First-principles data

Within HSE, the (100) surface plane of monoclinic Na3VBr6 (C2, No. 5) (10.1 Å slab) is found to have a total magnetic moment per atom of 0.20 μB/atom.
ScAlGeSe (I-4m2) was studied in SevenNet-0 (machine-learned potential), where its formation energy from the elements equals -0.75 eV per atom.
monoclinic MgCdHf2Pt3 (Pm, No. 6) was studied in PET-MAD-S 1.6 (machine-learned potential), where its Hill-averaged shear modulus GH equals 42.44 GPa, its E_VRH equals 114.9 GPa, its highest Γ-point phonon frequency of the simulation cell equals 316.6 cm⁻¹, its enthalpy of mixing ΔH_mix from the R3m end members Mg2Hf2Pt3 and Cd2Hf2Pt3 equals -7.327 meV/atom, its VRH Poisson's ratio equals 0.353 and its longitudinal wave velocity of the polycrystalline aggregate equals 3.705 km s⁻¹.
Within GGA-PBEsol, the (10-10) surface of WCo (R-3m) (6.2 Å film) is found to have a mean density of states in a window of roughly ±0.2 eV centred on EF of 1.296 states/eV per atom and a highest spin moment of any atom of 0.747 μ_B.
Within r²SCAN, orthorhombic Zr3O4 (Fmmm, No. 69) is found to have a power reflection coefficient at 589 nm of 69.65 %, a real refractive index (589 nm) of 1.679, an imaginary part of the refractive index at 589 nm of 3.867, a real refractive index (193 nm) of 2.067 and an imaginary part of the refractive index at 193 nm of 0.544.
A substitutional Nb impurity at the Ta site in monoclinic ZrTaIr2Si2 (P2_1/m, No. 11) (1 in every 4 substituted) was studied in GGA-PBEsol, where its mean density of states in a window of roughly ±0.4 eV centred on EF equals 0.482 states/eV per atom.
TiAgCuAl (P4mm) was studied in EAM (force field), where its Hill-averaged shear modulus GH equals 31.62 GPa, its E_VRH equals 85.95 GPa, its elastic tensor component C11 equals 167.2 GPa, its elastic tensor component C12 equals 66.84 GPa, its elastic tensor component C13 equals 90.60 GPa and its elastic tensor component C33 equals 104.2 GPa.
Within r²SCAN, the (110) surface of Rb2MnCu2Te4 (C2/m) (7.6 Å film) is found to have a work function φ of 4.38 eV.
Within r2SCAN+D4, Ba8CaSe3Te6 (P31m) (remark: doubtful: it includes the strain energy of another functional's geometry) is found to have a formation energy from the elements of -2.16 eV per atom.
Within r²SCAN, a neutral Ta antisite on the Cu site in tetragonal TaIr2Cu (P4/mmm, No. 123) (32-atom supercell, elemental reference states) is found to have an energy of formation of -0.02 eV.
Within LDA, Hf substituting for Y in YAlGe (I4/mmm) (1 in 10) is found to have a mean density of states in a window of roughly ±0.4 eV centred on EF of 0.441 states/eV per atom.
A thin film exposing the (110) face of Pt3Cu (~10 Å slab cut parallel to the {100} planes of the cubic parent structure) was studied in GGA-PBEsol, where its work function φ equals 5.60 eV.
A substitutional Cu impurity at the Hg site in a sheet of ordered Cd0.5Hg0.5Te (1 in every 8 substituted) was studied in HSE (remark: doubtful), where its work function φ equals 5.20 eV.
A substitutional In impurity at the Cu site (site 1 of 2) in kesterite Cu2ZnGeS4 (1 in every 8 substituted) was studied in mBEEF (remark: doubtful: it includes the strain energy of another functional's geometry), where its ΔE_sub equals 2.10 eV.
Within HSE, a thin film exposing the (001) face of AuAg4 (~10 Å thick ({100} of the parent cubic lattice), outermost Ag replaced by Pd) is found to have a work function φ of 5.05 eV.
Within LAK, the (110) surface plane of cubic ZnO2 (Pa-3, No. 205) (8.6 Å slab) (remark: doubtful: it includes the strain energy of another functional's geometry) is found to have a specific surface energy of 1.50 J/m².
Within r²SCAN, a neutral P antisite on the Al site (site 2 of 3) in monoclinic Al6P5Sb (C2, No. 5) (36-atom supercell, elemental reference states) is found to have an energy of formation of 2.98 eV.
Within GGA-PBEsol, a thin film exposing the (101) face of Ti3Mo2Zn (~9 Å thick ({310} of the parent cubic lattice), outermost Ti replaced by Zr) is found to have an average nearest-neighbor distance ⟨dNN⟩ of 2.613 Å, a height difference Δz between the highest and lowest atoms of 8.021 Å and a substituent–host nearest-neighbor distance in the film of 2.614 Å.
A neutral S vacancy in orthorhombic LuSBr (Pmmn, No. 59) (supercell size: 24 atoms) was studied in r2SCAN+D3(BJ), where its average outward breathing displacement of the defect's nearest neighbours equals -0.038 Å and its maximum host-atom displacement equals 0.100 Å.
A substitutional Br impurity at the B site in AlB2-type ZrB2 (1 in every 16 substituted) was studied in r²SCAN, where its mean density of states in a window of roughly ±0.4 eV centred on EF equals 0.203 states/eV per atom.
Within r²SCAN, orthorhombic MgHfSb (Fmmm, No. 69) is found to have a K0 of 75 GPa.
Within HSEsol, the (110) surface plane of monoclinic SrAg3Ga2 (C2/m, No. 12) (8.2 Å slab) is found to have a mean density of states in a window of roughly ±0.2 eV centred on EF of 0.452 states/eV per atom.
Within r2SCAN+rVV10, tetragonal Cu3ZnSn2O6 (P4mm, No. 99) is found to have a mean atomic volume of 14.3 Å^3/atom.
In substituting for Mg in MgLaSn (P63/mmc) (1 in 12) was studied in r2SCAN+SOC, where its ΔE_sub equals 0.06 eV.